First-principles data

TiMoS4 in P-6m2 | GFN1-xTB (tight binding) (remark: doubtful: it relaxed to a cell whose proportions differ from the given one's by over 8%) | C33 81.59 GPa | C44 3.42 GPa | Poisson's ratio ν_H in the Hill approximation 0.349
In3Ir2Ti3 in No. 189 | PBEsol | C33 266.2 GPa | C44 76.29 GPa | Poisson's ratio ν_H in the Hill approximation 0.288 | longitudinal sound speed in the polycrystalline material 4.914 km s⁻¹ | transverse sound velocity v_t of the polycrystalline aggregate 2.679 km s⁻¹ | Debye temperature (elastic) 344.0 K
RhRuBaP2 in No. 119 | PBEsol | C33 119.7 GPa | C44 34.97 GPa | Poisson's ratio ν_H in the Hill approximation 0.264 | longitudinal sound speed in the polycrystalline material 5.031 km s⁻¹ | transverse sound velocity v_t of the polycrystalline aggregate 2.849 km s⁻¹ | Debye temperature (elastic) 351.6 K
Zr3YC2S2 in No. 156 | PBEsol | C33 310.7 GPa | C44 129.5 GPa | Poisson's ratio ν_H in the Hill approximation 0.216 | longitudinal sound speed in the polycrystalline material 7.237 km s⁻¹ | transverse sound velocity v_t of the polycrystalline aggregate 4.354 km s⁻¹ | Debye temperature (elastic) 571.6 K
Sc2HfB6 in P6/mmm | PBEsol | C33 427.7 GPa | C44 226.2 GPa | Poisson's ratio ν_H in the Hill approximation 0.117 | longitudinal sound speed in the polycrystalline material 9.126 km s⁻¹ | transverse sound velocity v_t of the polycrystalline aggregate 6.012 km s⁻¹ | Debye temperature (elastic) 916.5 K
GaSn2Sb in I-42d | PBEsol | C33 66.23 GPa | C44 28.86 GPa | Poisson's ratio ν_H in the Hill approximation 0.278 | Vickers hardness (empirical model) 3.461 GPa | longitudinal sound speed in the polycrystalline material 3.657 km s⁻¹ | transverse sound velocity v_t of the polycrystalline aggregate 2.028 km s⁻¹
TiMn2O6 in P-31m | PBEsol (remark: not the ground state) | C33 318.0 GPa | C44 159.1 GPa | maximum spin magnetic moment on a single atom 2.446 μB | Poisson's ratio ν_H in the Hill approximation 0.270 | longitudinal sound speed in the polycrystalline material 9.155 km s⁻¹ | transverse sound velocity v_t of the polycrystalline aggregate 5.143 km s⁻¹
IrLaGe2Si in No. 107 | PBEsol | C33 190.0 GPa | C44 60.26 GPa | Poisson's ratio ν_H in the Hill approximation 0.284 | longitudinal sound speed in the polycrystalline material 4.753 km s⁻¹ | transverse sound velocity v_t of the polycrystalline aggregate 2.609 km s⁻¹ | Debye temperature (elastic) 324.9 K
Au4SrBa in No. 191 | PBEsol | C33 56.94 GPa | C44 23.03 GPa | Poisson's ratio ν_H in the Hill approximation 0.344 | longitudinal sound speed in the polycrystalline material 2.796 km s⁻¹ | transverse sound velocity v_t of the polycrystalline aggregate 1.364 km s⁻¹ | Debye temperature (elastic) 154.6 K
Ti8Si in No. 139 | PBEsol | C33 164.7 GPa | C44 68.26 GPa | Poisson's ratio ν_H in the Hill approximation 0.331 | longitudinal sound speed in the polycrystalline material 6.337 km s⁻¹ | transverse sound velocity v_t of the polycrystalline aggregate 3.185 km s⁻¹ | Debye temperature (elastic) 422.7 K
AlIrTa in No. 189 | PBEsol | C33 381.9 GPa | C44 108.5 GPa | Poisson's ratio ν_H in the Hill approximation 0.305 | longitudinal sound speed in the polycrystalline material 5.107 km s⁻¹ | transverse sound velocity v_t of the polycrystalline aggregate 2.707 km s⁻¹ | Debye temperature (elastic) 362.5 K
BaBrI in No. 189 | AM05 | C33 39.27 GPa | C44 16.35 GPa | Poisson's ratio ν_H in the Hill approximation 0.289 | longitudinal sound speed in the polycrystalline material 2.982 km s⁻¹ | transverse sound velocity v_t of the polycrystalline aggregate 1.624 km s⁻¹ | Debye temperature (elastic) 162.1 K
Hf2GaC in P63/mmc | PBEsol | C33 263.8 GPa | C44 104.1 GPa | Poisson's ratio ν_H in the Hill approximation 0.208 | longitudinal sound speed in the polycrystalline material 5.068 km s⁻¹ | transverse sound velocity v_t of the polycrystalline aggregate 3.078 km s⁻¹ | Debye temperature (elastic) 402.6 K
NbTaC in No. 156 | PBEsol | C33 484.7 GPa | C44 107.0 GPa | Poisson's ratio ν_H in the Hill approximation 0.285
Zn6NiIrBa2 in No. 166 | PBEsol | C33 74.75 GPa | C44 42.14 GPa | Poisson's ratio ν_H in the Hill approximation 0.333 | longitudinal sound speed in the polycrystalline material 3.615 km s⁻¹ | transverse sound velocity v_t of the polycrystalline aggregate 1.810 km s⁻¹ | Debye temperature (elastic) 219.7 K
Ru3Nb2Ca in No. 123 | PBEsol | C33 209.6 GPa | C44 61.11 GPa | Poisson's ratio ν_H in the Hill approximation 0.288 | longitudinal sound speed in the polycrystalline material 5.353 km s⁻¹ | transverse sound velocity v_t of the polycrystalline aggregate 2.920 km s⁻¹ | Debye temperature (elastic) 378.4 K